Calculated properties

HSE06, on the structure from r²SCAN+rVV10, of the electrons alone, at long wavelengths gives LiHgI₃ in Cmc2₁ a refractive index from the HSE06 hybrid functional of 2.136 and a HSE06 birefringence of 0.205.
PBEsol, for the best-conducting or the mean polarisation gives Ta₆Nb₅Rh in Immm (wavelength: 633, thickness: 10) (remark: above a zero of ε1 at 4.05 eV that is too damped to count) a lowest plasmon resonance energy (max-conductivity or avg. polarization) of 13.89 eV.
r2SCAN meta-GGA gives PrCoBN in P4/nmm an incompressibility of 183 GPa.
anisotropic Eliashberg theory in r²SCAN gives TmPdAl in Pnma an anisotropic Eliashberg T_c (r2SCAN, with any spin-orbit correction) of 0.0 K.
HSE06 hybrid DFT predicts that Ga3VO7 in R3m has a theoretical minimum direct energy gap of 5.02 eV and a theoretical E_gap with SO coupling of 4.99 eV.
AMSET without the carriers' screening of phonons (r²SCAN's bands fitted to HSE06's, with spin-orbit coupling) gives Y₂TeS₂ in Immm a fraction of hole scattering due to polar phonons in the pure crystal at 600 K of 96 %, a ratio of the maximum p-type power factor along the best axis to the worst-axis power factor at the same carrier concentration (AMSET, 600 K) of 13.5, a (S²σ)_max for hole doping along the highest-PF axis (AMSET, T = 600 K) of 10.0 μW/(cm K²), an AMSET electrical conductivity at 600 K for a hole concentration of 10¹⁹ cm⁻³ of 13 S/cm and a hole drift mobility μ computed using AMSET at a carrier density of 10¹⁹ cm⁻³ and 600 K of 8 cm²/(V s).
Boltzmann equation in r²SCAN predicts that zinc-blende gallium phosphide (temperature: 300, grain: 1) has a κ_l,avg (300 K, phonon BTE, r2SCAN) of 102.07 W/(m·K), a minimum principal component of κ_ph(300 K) from the BTE at the r²SCAN level of 102.07 W/(m·K), a max-to-min anisotropy ratio of the phonon thermal conductivity at 300 K from r²SCAN BTE calculations of 1.00, a mean phonon Γ/ω at 300 K (r2SCAN BTE) of 0.59 %, a fraction of the phonon thermal conductivity carried by interband tunneling at 300 K (r2SCAN BTE) of 0.39 % and a r2SCAN-BTE mean phonon thermal conductivity κ_ph at 300 K with 1 nm grains of 0.770 W/(m·K). As measured, GaP (F-43m) has a thermal conductivity of 75.2 W/(m K) (cubic, 298 K).
r²SCAN, from the Fermi surface predicts that Ta₂S in Pbcm has a mean plasma frequency of 1.61 eV.